formula & symmetry & theory & cell length a [angstrom] & lattice parameter c [angstrom] & ρ [g/cm^3] & average nearest-neighbor distance [angstrom] & shortest interatomic distance [angstrom] \\
\hline
Ga3AlN4 & P3m1 & GGA-PBEsol & 3.164 & 10.28 & 5.445 & 1.924 & 1.896 \\